First-principles data

Q: What does DFT (r2SCAN) give for Ba on Hf's site next to S on O's site in monoclinic HfO2 (P21/c) (charge 0, on the O site with 3 Hf at 2.04 to 2.14 Å) (remark: such values missed their lab check)?
A: The O 1s BE shift vs. defect-free bulk in the initial-state approximation (single atom 3.2 Å from the defect centre, higher-valued of 2 environments at this distance) is 0.24 eV, the initial-state ΔBE(O 1s) vs. defect-free crystal (single atom at r = 3.4 Å from defect center) is -0.17 eV, the initial-state ΔBE(O 1s) vs. defect-free crystal (single atom at r = 3.5 Å from defect center) is 0.47 eV, the initial-state ΔBE(O 1s) vs. defect-free crystal (single atom at r = 3.7 Å from defect center) is -0.35 eV, the initial-state ΔBE(O 1s) vs. defect-free crystal (single atom at r = 3.9 Å from defect center) is -0.33 eV and the initial-state ΔBE(O 1s) vs. defect-free crystal (single atom at r = 4.3 Å from defect center) is 0.42 eV.

Task: estimate the DFT (r2SCAN) result for the (Al<sub>Zr</sub>–Ge<sub>Zr</sub>) defect complex in m-zirconium oxide (charge -3) (remark: such values missed their lab check).
Answer: initial-state ΔBE(O 1s) vs. defect-free crystal (single atom at r = 3.1 Å from defect center) -0.36 eV, initial-state ΔBE(O 1s) vs. defect-free crystal (single atom at r = 3.2 Å from defect center) -1.15 eV, O 1s binding energy shift from the defect-free crystal in the initial-state approximation, for one atom 3.3 Å from the defect centre (lower value of 2 site types at this distance) -0.75 eV, O 1s BE shift vs. defect-free bulk in the initial-state approximation (single atom 3.3 Å from the defect centre, higher-valued of 2 environments at this distance) -0.69 eV, initial-state ΔBE(O 1s) vs. defect-free crystal (single atom at r = 3.8 Å from defect center) -0.49 eV and initial-state ΔBE(O 1s) vs. defect-free crystal (single atom at r = 4.2 Å from defect center) -0.89 eV

Task: estimate the DFT (r2SCAN) result for the (N<sub>O</sub>–Sr<sub>Hf</sub>) defect complex in HZO (Pc, #7) (polar orthorhombic phase, Hf and Zr in alternate (001) planes, charge +1, on the O site with 2 Hf at 2.04 to 2.13 Å and 1 Zr at 2.17 Å) (remark: such values missed their lab check).
Answer: initial-state ΔBE(O 1s) vs. defect-free crystal (single atom at r = 4.3 Å from defect center) 0.44 eV and initial-state ΔBE(O 1s) vs. defect-free crystal (single atom at r = 4.9 Å from defect center) 0.36 eV

Task: estimate the DFT (r2SCAN) result for the (F<sub>O</sub>–V<sub>La</sub>) defect complex in rhombohedral perovskite lanthanum aluminum oxide (charge -2) (remark: such values missed their lab check).
Answer: initial-state O 1s core-level binding-energy shift relative to the perfect crystal, averaged over 4 atoms 2.5 Å from the defect center -0.33 eV, initial-state O 1s core-level binding-energy shift relative to the perfect crystal, averaged over 2 atoms 3.0 Å from the defect center -0.43 eV, initial-state O 1s core-level binding energy shift relative to the pristine crystal, averaged over 4 atoms at 3.5 Å from the defect center (lower value of 2 inequivalent site types at that distance) -0.52 eV and O 1s BE(defective) − BE(pristine), initial state only, 4-atom mean for the higher-valued of 2 kinds of site at 3.5 Å from the defect centre -0.16 eV